the aqueous conversion of [Cu(NO3)3(H2O)2]⁻ (square pyramidal, doublet, ligand bound by 3 O) to [Cu(NO3)3(H2O)]⁻ (octahedral, doublet, ligand bound by 5 O), balanced by liquid water; ligand, in any protonation state: nitrate
functional: PBE0-D3(BJ)/SMD//B3LYP-D4 with no outer waters
remark: not checked against measurements
standard Gibbs energy change at 25 °C: -0.6 kJ/mol

aqueous conversion of [Ge(C6H4O2)(H2O)] (trigonal pyramidal, singlet, ligand bound by 2 phenolic O) to [Ge(C6H4O2)(H2O)2] (seesaw, singlet, ligand bound by 2 phenolic O), balanced by liquid water; ligand, in any protonation state: catecholate
functional: r²SCAN-D4/SMD//B3LYP-D4 with no outer waters
remark: not checked against measurements
standard Gibbs energy change at 25 °C: 8.8 kJ/mol